Calculated properties

Q: What does PBEsol give for a (110)-oriented Ir surface (Fm-3m, no. 225) (assuming the surface does not reconstruct) (remark: not checked against measurements)?
A: The surface energy per unit area is 3.34 J m-2.

Q: What does PBEsol give for substitutional Sc on the Ta site at the 1/2⟨111⟩ 71° mixed dislocation in Ta (Im-3m, no. 229) (b = 1/2⟨111⟩, line direction ⟨111⟩, slip plane (110), defect spacing of 8.5 Å along the line)?
A: The nearest-neighbor distance of Sc in the bulk is 2.89 Å and the q_Löwdin(Sc), bulk is 0.31 e.

Task: estimate the r2SCAN+rVV10//rev-vdW-DF2 result for the reaction NiCl2* → NiCl* + Cl* on Al-terminated NiAl(100) (remark: this method puts whole depositions too far uphill).
Answer: reaction energy with each species adsorbed separately -0.08 eV

Task: estimate the r2SCAN result for wurtzite ZnO with silicon substituted on 2.08% of cation sites and a compensating cation-vacancy concentration of 2.08% of cation sites (zero stress, single Zn46SiO48 SQS, homogeneous polarization switching via the nonpolar h-BN-like phase) (remark: the same calculation in r2SCAN+rVV10 missed its lab check; real films switch at far lower fields).
Answer: intrinsic coercive field for forward switching, from the steepest slope of the energy path 18.7 MV/cm and intrinsic coercive field from max. dE/dP along the path, backward switching 18.9 MV/cm

Task: estimate the r2SCAN+rVV10 result for single-atom Re on H-saturated diamond(111) (one H per top-layer C).
Answer: nearest H neighbor distance in the transition-state geometry of the most favorable hop 1.65 Å, transition-state height above the clean surface's topmost atom, for the lowest-barrier hop 0.76 Å, Bader charge at the transition state for the most favourable hop 0.70 e and abs(μ_spin) on the adatom (Hirshfeld, easiest-hop saddle) 0.98 μ_B

Q: What does r2SCAN-D4/SMD//B3LYP-D4 give for Si–Si scission by aqueous HF/H3O⁺ in Si(SiH3)3-SiH3 (Si cluster model) (with 3 extra waters treated explicitly, 1 mol L⁻¹ preassembled etchant, direct pathway involving no adduct) (remark: this method missed its lab check; the change with temperature is unreliable)?
A: The decadic logarithm of the Eyring–Polanyi rate per bond in s⁻¹ at 80 °C with the pre-formed etchant complex at 1 mol dm⁻³ is -14.7.

Q: What does r2SCAN give for an O atom (bonded to 3 Ga; 3.53 Å from the defect) at interstitial H (charge +1; as a hydroxyl; nearest metals Zn at 2.3 Å, Ga at 2.4 Å, Ga at 2.9 Å, Zn at 3.0 Å and Ga at 3.1 Å) in amorphous Ga-Zn oxide (Ga:Zn = 2:1) (remark: not checked against measurements; a learned potential made the glass; includes a lasting rearrangement of the glass; without the cell's charged background, about 0.2 eV higher per unit of positive charge; with the core hole its sign may differ)?
A: The initial-state ΔBE(O 1s) vs. the O mean in the defect-free film is 0.90 eV and the defect-induced initial-state shift in the O 1s binding energy of the same atom is -0.03 eV.

Task: estimate the HSE06+rVV10 on r2SCAN+rVV10 geometries result for a single Ag atom on unsupported pristine trigonal-prismatic (1H) monolayer MoS2 at 2% equibiaxial tensile strain (remark: not checked against measurements).
Answer: out-of-plane migration barrier through the layer, starting at the deepest site 4.39 eV

Q: What does G0W0@r2SCAN + r2SCAN relaxation energies give for P substituting for Zn in MgZn7Se8 (F-43m, no. 216) (ordered alloy, 24g, Se×4 at 2.46 Å on average) (remark: the host's gap may be too narrow; not converged with the cell's size; not checked against measurements)?
A: The transition level ε(0/+1) measured from the VBM is 1.92 eV and the transition level ε(-1/0) measured from the VBM is 2.19 eV.

Task: estimate the HSE06 result for K substituting for Ga in GaN (charge +1, spin 3/2, about Cs symmetry, nucleus: Ga with 4 N at 1.93 to 1.95 Å, 1.95 Å from the atom with the most spin, mean of 2 alike) (remark: a state with opposed spins is lower; the ground state is unsure; the isotropic part lacks core polarization).
Answer: ⁶⁹Ga principal hyperfine coupling constant (smallest in magnitude) -29.1 MHz, intermediate-magnitude principal value of the ⁶⁹Ga hyperfine tensor -30.0 MHz and principal value of A(⁶⁹Ga) with the greatest magnitude -30.8 MHz

Q: What does r2SCAN+rVV10 with HSE06 band edges give for interstitial N in Al2SbAs (P-4m2) (an ordered alloy) (remark: a lower state may be missing; such peaks were too low in GaN)?
A: The luminescence band maximum for radiative capture of an electron by the defect with charge +1 is 0.58 eV.

Task: estimate the harmonic transition-state theory on rev-vdW-DF2 result for the TiBr4* + H* → TiBr3* + HBr* step on Al-terminated Al3Ti(110) bearing a H precoverage of 17.1 atoms per nm² (A = 1.4 nm²) (remark: this method missed its lab check on clean surfaces' barriers; the barrier may be too high, as the path starts above the reactants' lowest state; the layer rearranges into a higher form than its reference, and a lower one may exist; the search may have missed a lower arrangement of the layer; may be too fast, as any rise to the separated fragments isn't counted).
Answer: log₁₀(k_1/s⁻¹), forward step, per site with θ = 1 for each adsorbed reactant, T = 200 °C -11.8, log₁₀(k_1/s⁻¹), forward step, per site with θ = 1 for each adsorbed reactant, T = 300 °C -7.3 and log₁₀(k_1/s⁻¹), forward step, per site with θ = 1 for each adsorbed reactant, T = 400 °C -4.1

Task: estimate the r2SCAN result for an O atom (bonded to 3 In and 1 Ga; 3.74 Å from the defect) at an O vacancy (charge +2; the missing O was bonded to 4 In; nearest metals In at 1.8 Å, In at 2.3 Å, In at 2.5 Å, In at 2.8 Å and Ga at 3.5 Å) in In-Ga-O in the amorphous phase (In:Ga at. ratio 2:1) (remark: such values missed their lab check; a learned potential made the glass; includes a lasting rearrangement of the glass).
Answer: ¹⁷O C_Q 3.06 MHz and asymmetry parameter of the nuclear quadrupole interaction 0.69

Task: estimate the HSE06 on r2SCAN geometries result for an O atom (neighbours In at 2.11 Å (which has 5 O), In at 2.20 Å (5 O), In at 2.21 Å (5 O), In at 2.30 Å (4 O); 2.7 Å from the defect) at an O vacancy (charge 0; the missing O was bonded to 4 In; nearest metals In at 1.5 Å, In at 1.9 Å, In at 2.4 Å, In at 2.6 Å and In at 3.7 Å) in amorphous indium gallium zinc oxide with an atomic ratio of In:Ga:Zn = 10:1:1 (remark: such values missed their lab check; a learned potential made the glass; includes a lasting rearrangement of the glass).
Answer: ¹⁷O C_Q 3.49 MHz and asymmetry parameter of the nuclear quadrupole interaction 0.56

Q: What does PBEsol give for randomly located zirconium vacancy defects (V_Zr) in Zr3Al (Pm-3m, no. 221) (c = 5.8/100 per lattice site, or 8% relative to Zr sites only)?
A: The DOS at E_F is 0.81 states/(eV atom).

Task: estimate the DD-r2SCAN result for a pair made of an interstitial Li atom and Ag substituting for Zn in ZnO (most stable configuration of each charge state) (remark: not checked against measurements).
Answer: lowest principal value of the defect elastic dipole, q = +1, Fermi energy at the valence-band maximum (expansion positive) 8.2 eV, middle eigenvalue of the elastic dipole tensor, charge state +1, E_F at the valence band maximum (positive for lattice expansion) 12.0 eV and largest principal value of the elastic dipole tensor in charge state +1 with the Fermi level at the VBM (positive for lattice expansion) 14.0 eV

Q: What does one-shot HSE06 on r2SCAN+rVV10 orbitals and geometries give for a freestanding ZrO2 membrane with (-101) faces and 8 cation layers, derived from the monoclinic P21/c polymorph (3 NH3 adsorbed on each surface per 35 Å² cell) (remark: not checked against measurements; sensitive to the arrangement of H; the k-mesh can miss a band edge)?
A: The mean IE of the two faces is 5.08 eV.

Q: What does RPBE on rescaled rev-vdW-DF2 geometries give for H diffusion away from the bulk at the Sc-terminated ScSi(010) surface (axes c < a < b, the most weakly bound atom of an adsorbed layer of 10.3 H atoms/nm² (6 per cell), with the others left on the surface, from its most stable site up to 2.15 Å deep to that on the surface) (remark: not checked against measurements)?
A: The overall activation energy (no ZPE) is 0.40 eV.

Q: What does r2SCAN+rVV10 on r2SCAN geometries give for the recoil ejection of Al from the surface of aluminum (111) (clean starting surface, added oxygen coverage 4.8 nm⁻²) (outward kick perpendicular to the surface on the Al atom (8 Al-Al plus 2 Al-O surface bonds, 0.70 Å below the top atom), 0.83 nm² supercell at 0 K) (remark: the same calculation in r2SCAN missed its lab check on differences between elements' cohesive energies)?
A: The vertical dissociation energy for removing a neutral aluminum atom at fixed geometry is 6.40 eV.

Q: What does PBEsol on r2SCAN+rVV10 geometries give for a shorted FeCAP made of (001)-oriented Pca21 HfO2 and W(110) electrodes (8 cation planes thick, bcc W strained to fit the film, abrupt single-domain model, polarization counted from cubic fluorite, polarized from bottom to top, with one O moved from the film's outermost layer into the electrode at the bottom interface, one per 79 Å², neutral cell) (remark: the same calculation in r2SCAN+rVV10 missed its lab check)?
A: The ΔE for O transfer (film → electrode) is 3.21 eV.

Task: estimate the r2SCAN result for (0001) cleavage with Cd replacing Ru atoms at the fracture plane in Ru (P6_3/mmc, no. 194) (Cd at the cleaved surface after relaxation, Cd areal density 3.95 nm⁻², i.e. 1 per 4 in-plane primitive cells, uncharged cell, interlayer spacing 2.13 Å at the cut) (remark: r2SCAN probably overstates the clean faces' magnetism).
Answer: partial charge on cadmium from Bader analysis 0.25 e, shortest Cd-Ru interatomic distance 2.803 Å and Cd height above the topmost host atom 0.73 Å

Task: estimate the rev-vdW-DF2 result for an isolated Pt adatom on the bare InP(110) surface (any adsorbate–surface reaction included) (remark: the same calculation in r2SCAN+rVV10 missed its lab check; an atom lies within the surface; it reacts with the surface, and a lower structure may well be missing; the program warned about an electronic state).
Answer: E_bind vs. free atom (> 0 if bound) 5.78 eV

Task: estimate the HSE06 on r2SCAN geometries result for an O atom (neighbours Ga at 1.86 Å (which has 4 O), Ga at 1.89 Å (3 O), Zn at 1.91 Å (3 O); 2.85 Å from the defect) at an O vacancy with one H 3.8 Å away (charge -1; as H on metal; the missing O was bonded to 2 Ga and 1 Zn; the metals nearest to the vacant site are Zn at 1.7 Å, Ga at 1.8 Å, Zn at 2.1 Å, Zn at 2.4 Å and Zn at 2.8 Å) in Ga-Zn-O in the amorphous phase (Ga:Zn at. ratio 1:2) (remark: such values missed their lab check; a learned potential made the glass; metals trap two of the electrons, and in HSE06 such forms are almost never as stable as charge +1).
Answer: ¹⁷O C_Q 4.21 MHz and asymmetry parameter of the nuclear quadrupole interaction 0.72

Q: What does LAK on r2SCAN geometries give for a Ga atom (bonded to 4 O at 1.82 to 1.89 Å) (the lower in coupling of 2 such) in amorphous indium gallium zinc oxide with an atomic ratio of In:Ga:Zn = 2:3:1 (pristine, quenched model 7) (remark: such values missed their lab check; a learned potential made the glass)?
A: The C_Q (e²qQ/h) of ⁷¹Ga is 15.4 MHz.

Task: estimate the HSE06 on r2SCAN geometries result for an O atom (bonded to 1 In and 2 Ga; to 2 In and 2 Ga without the defect; 3.22 Å from the defect) at interstitial H (charge +1; as a hydroxyl; nearest metals Ga at 2.3 Å, Ga at 2.4 Å, In at 2.8 Å, Ga at 2.9 Å and In at 3.0 Å) in amorphous indium gallium zinc oxide with an atomic ratio of In:Ga:Zn = 1:2:1 (remark: such values missed their lab check; a learned potential made the glass; includes a lasting rearrangement of the glass).
Answer: ¹⁷O C_Q 5.30 MHz

Task: estimate the harmonic transition-state theory on optB88-vdW//rev-vdW-DF2 result for the reaction MoOCl4* → MoCl4* + O* on Si-terminated tetragonal MoSi2(112) precovered with 6.5 CH3 per nm² (A = 1.24 nm²) (remark: the same calculation in rev-vdW-DF2 missed its lab check on clean surfaces' barriers; the layer has a lower arrangement that the search missed; the saddle has no imaginary mode on a rigid slab; the surface itself rearranges; the layer rearranges into a higher form than its reference, and a lower one may exist; may include a further rebuilding of the surface; any barrier to entering the layer is left out; may be too fast, as any rise to the separated fragments isn't counted).
Answer: decadic logarithm of the reactive sticking coefficient at 300 °C in the absence of blocking by the layer -3.1

Q: What does PBEsol on HSE06 geometries give for Mg on Ti's site next to a vacancy of O in tetragonal SrTiO3 (I4/mcm) (charge +1, spin 1/2, on the O site with 4 Sr and 2 Ti at a mean 2.49 Å, about C1 symmetry, nucleus: Mg with 5 O at 1.94 to 2.01 Å, part of the defect, 4.21 Å from the atom with the most spin) (remark: this charge is never the stable one; some of the distortion may be the host's own)?
A: The ²⁵Mg quadrupolar coupling constant C_Q is 9.20 MHz and the spin-up minus spin-down electron count in the atom's Voronoi cell is 0.000 electrons.

Q: What does rev-vdW-DF2 give for SiH3SiH2 adsorbed on Si-terminated NiSi2(111) precovered with 8.7 Cl per nm² (A = 1.15 nm²) (remark: this method missed its lab check on clean surfaces; the surface itself rearranges; the layer rearranges into a higher form than its reference, and a lower one may exist)?
A: The formation energy with SiH4(g) and H2(g) as reference states is 0.62 eV and the adsorption energy difference from the bare surface (positive if weaker) is 1.34 eV.

Q: What does r2SCAN+rVV10 give for the reaction Ge-Se + H2 → Ge-H + H-Se of one molecule with one Ge-Se bond in GeSe glass (at one 2.4 Å bond picked as typical, with the attacked Ge bonded to 2 Se and 2 Ge, and the leaving Se to 2 Ge at an angle of 96° to the bond, before the molecule comes) (remark: a learned potential made the glass)?
A: The QTAIM charge of the attacked Ge center is 0.44 e and the atoms-in-molecules (AIM) net charge of the leaving selenium is -0.52 e.

Q: What does rev-vdW-DF2//r2SCAN+rVV10 give for adsorbed BCl3 on Si(111):F with every surface Si site bearing one F (coverage 0.87 per nm², reacted: split into BFCl2 (with F from the surface, unbound) and Cl (on Si), 1 B-Cl bond opened) (remark: not checked against measurements; an idealized termination; other products may be lower)?
A: The ΔE_ads, reactive, from the gas phase (exothermic < 0) is -0.65 eV.

Q: What does r2SCAN give for an O atom (bonded to 2 In and 2 Zn; 2.60 Å from the defect) at two interstitial H from a split H2 (charge 0; as one H on metal and a hydroxyl; the metals nearest to either H are Zn at 1.7 Å, In at 2.1 Å, In at 2.6 Å, In at 2.8 Å and In at 2.9 Å) in amorphous In-Zn oxide (In:Zn = 2:1) (remark: not checked against measurements; a learned potential made the glass; with the core hole its sign may differ)?
A: The initial-state ΔBE(O 1s) vs. the O mean in the defect-free film is 0.08 eV and the defect-induced initial-state shift in the O 1s binding energy of the same atom is 0.23 eV.

Task: estimate the optB86b-vdW on r2SCAN geometries result for vacancy-assisted Mn migration in AuAl2 (Fm-3m, no. 225) (occupying the Al lattice site, associated with a missing Al atom) (remark: not checked against measurements; activation energies built on it missed their lab check).
Answer: migration energy for three-dimensional diffusion 0.94 eV and highest transition-state energy among the impurity hops, referenced to the ground-state impurity–vacancy complex 0.94 eV